- La$_{2}$Cu$_{2}$Au$_{3}$ (space group No. 63): r2SCAN unscreened Drude plasma energy 3.45 eV, lowest principal unscreened plasma frequency 2.97 eV, lowest volume plasmon energy E$_{p}$ 10.53 eV, Q$_{LSP}$ (−ε′/ε″) at 633 nm 0.45, solar absorptivity of the opaque material 39 %, visible light transmission (VLT) through a 10 nm film 35 %